Computed values

crystal	symmetry	case	theory	remark	result
Mo3Si	Pm-3n	dissolved Pd, rich limits set by the pure elements or spontaneous vacancies, ignoring other compounds	PBEsol on r2SCAN geometries	the same calculation in r2SCAN missed its lab check; this route is in doubt	equilibrium activation energy for diffusion by the Mo vacancy mechanism, relative to its most stable site (Mo-rich limit) 5.62 eV; activation energy for Mo-vacancy-mediated diffusion at equilibrium under Si-rich conditions, referenced to the most stable site 3.78 eV
molybdenum phosphide	P6̄m2	solute V atoms, chemical potentials bounded by the elemental phases or spontaneous vacancy formation, competing compounds not considered	RPBE on r2SCAN geometries	the same calculation in r2SCAN missed its lab check	equilibrium activation energy for diffusion by the Mo vacancy mechanism, relative to its most stable site (Mo-rich limit) 5.88 eV; activation energy for Mo-vacancy-mediated diffusion at equilibrium under P-rich conditions, referenced to the most stable site 4.63 eV